Simulation summary

zincblende ZnSe, zinc vacancy defect, total spin moment of 1 μB in the +1 charge state and 0 μB in the 0 charge state
functional: HISS
remark: the same atoms are lower as another defect; from an extrapolated curve; such barriers missed their lab check, and real ones can be far lower
classical capture barrier from the configuration-coordinate curves (hole capture at charge 0): 0.01 eV
Marcus capture barrier (hole capture at charge 0): 0.02 eV

rutile TiO2 (#136), substitutional cobalt impurity at the titanium site, total spin moment of 4 μB in the -1 charge state and 3 μB in the -2 charge state
functional: DD-r2SCAN
remark: the spin is unsure; depends on the cell's size; such barriers missed their lab check, and real ones can be far lower
classical capture barrier from the configuration-coordinate curves (electron capture at charge -1): 0.65 eV
Marcus capture barrier (electron capture at charge -1): 0.54 eV

m-ZrO2, substitutional technetium impurity at the zirconium site, total spin moment of 0 μB in the +3 charge state and 1 μB in the +2 charge state
functional: hybrid DFT (HSE06)
remark: the host also self-traps holes; such barriers missed their lab check, and real ones can be far lower
classical capture barrier from the configuration-coordinate curves (hole capture at charge +2): 0.01 eV
Marcus capture barrier (hole capture at charge +2): 0.01 eV

wurtzite GaN (P63mc), Ca on Ga's site next to Cd on Ga's site, net spin 0 μB at charge 0 and 1 μB at charge -1
functional: DD-r2SCAN
remark: the spin is unsure; may be a broken-symmetry spin state; from an extrapolated curve; such barriers missed their lab check, and real ones can be far lower
classical capture barrier from the configuration-coordinate curves (hole capture at charge -1): 0.02 eV
Marcus capture barrier (hole capture at charge -1): 0.00 eV

sapphire (Al2O3), oxygen vacancy defect complexed with a substitutional gallium impurity at the aluminum site, total magnetic moment 0 μB for q = +2 and 1 μB for q = +1, metastable configuration at q = +1
functional: HISS
remark: one charge is never the lowest (negative U); from an extrapolated curve; such barriers missed their lab check, and real ones can be far lower
classical capture barrier from the configuration-coordinate curves (electron capture at charge +2): 2.39 eV

ferroelectric orthorhombic HfO2, substitutional magnesium impurity at the hafnium site, total spin moment of 1 μB in the -1 charge state and 0 μB in the -2 charge state
functional: DD-r2SCAN
remark: one charge is never the lowest (negative U); the carrier changes its orbital on the way; from an extrapolated curve; such barriers missed their lab check, and real ones can be far lower
classical capture barrier from the configuration-coordinate curves (hole capture at charge -2): 0.01 eV

4H-SiC, silicon vacancy defect complexed with a substitutional arsenic impurity at the silicon site, hexagonal and quasi-cubic Si sites, net spin 1 μB at charge -2 and 0 μB at charge -3, metastable configuration at charge -2
functional: hybrid DFT (HSE06)
remark: the carrier changes its orbital on the way; such barriers missed their lab check, and real ones can be far lower
classical capture barrier from the configuration-coordinate curves (electron capture at charge -2): 0.00 eV
Marcus capture barrier (electron capture at charge -2): 0.00 eV

tetragonal SrTiO3, substitutional rhenium impurity at the titanium site, total spin moment of 2 μB in the +1 charge state and 3 μB in the 0 charge state
functional: hybrid DFT (HSE06)
remark: the carrier changes its orbital on the way; depends on the cell's size; may include a distortion of the host itself; such barriers missed their lab check, and real ones can be far lower
classical capture barrier from the configuration-coordinate curves (electron capture at charge +1): 0.00 eV
Marcus capture barrier (electron capture at charge +1): 0.00 eV
Marcus capture barrier (hole capture at charge 0): 0.70 eV